{"compound": "CaPbAl4S8", "space_group": "#89", "method": "PBE", "mean atomic volume [A^3/atom]": 23.0}